tetragonal Cr-Fe-Co-Ni compound CrFe2Co2Ni7 (P-4m2) by MACE-MPA-0 (machine-learned potential) (remark: without LO-TO splitting) → top optical phonon 262 cm-1
Y3Sc2InP6 (P3m1) by DFT-LDA → density of states within about 0.4 eV of the Fermi level 0.183 states/eV per atom
orthorhombic SnGeTi2O8 (Pmmm), +1.6% strain applied along the [001] axis by PBE+U → calculated smallest direct gap 1.724 eV
KScZr2O6 (P4/mmm) by GGA-PBE (remark: doubtful) → hole mass (harmonic mean over directions) 1.268 m_e